Calculated properties

TlAuP2 in R3m, neutral Au vacancy defect (VAu), 28-atom supercell, referenced to the pure elements / PBEsol / defect formation enthalpy ΔHf -0.80 eV
Sc2AlN3 in Immm, neutral Li interstitial (Li_i), 30-atom supercell, referenced to the pure elements / PET-OMat-S (machine-learned potential) / defect formation enthalpy ΔHf 2.36 eV
In6PAs3Sb2 in Pmm2, neutral Cu interstitial, 24-atom cell, from the pure elements / MACE-MPA-0 (machine-learned potential) / defect formation enthalpy ΔHf 1.23 eV
R8 Ge in R-3, neutral C interstitial, 32-atom cell, from the pure elements / rev-vdW-DF2 (remark: doubtful: it includes the strain energy of another functional's geometry) / defect formation enthalpy ΔHf 2.70 eV
SiC in C2, neutral Si-on-C antisite (site 3 of 3), 30-atom cell, C-rich / r2SCAN (remark: doubtful: it includes the strain energy of another functional's geometry) / defect formation enthalpy ΔHf -1.07 eV
In2AlPAs2 in Cm, neutral As antisite on the Al site (AsAl), 30-atom supercell, referenced to the pure elements / r²SCAN+rVV10 / defect formation enthalpy ΔHf 2.55 eV
pyrite-type CuTe2, neutral Te vacancy defect (VTe), tellurium-rich, 24 atoms/cell / optB88-vdW (remark: doubtful: it includes the strain energy of another functional's geometry) / defect formation enthalpy ΔHf 0.62 eV
Ga4SeS3 in P3m1, neutral Ga interstitial (Ga_i), 32-atom supercell, referenced to the pure elements / PBE+D3(BJ) / defect formation enthalpy ΔHf 1.69 eV